Computed values

optB88-vdW//r2SCAN+rVV10 predicts that MoO2Cl2 adsorbed on a full inhibitor layer of isopropanol (bound by iPrOH → C3H7O* + ½ H2; 5.0 per nm²) on clean TiN(100) (in-plane cell area 1.78 nm²) (remark: not checked against measurements; its electronic state is in doubt; the adsorbed precursor is ionized, so this holds only at about one per cell) has a molecular adsorption energy (negative if bound) of -1.01 eV.